{"formula": "tetragonal Nb₃Ti₂N₅", "sg": "I4/mmm, No. 139", "xc": "PW91", "density of states within about 0.2 eV of the Fermi level [states/eV per atom]": 0.458}
{"formula": "monoclinic K₂TaNbO₆", "sg": "C2, No. 5", "xc": "r2SCAN", "formation energy [eV per atom]": -2.8}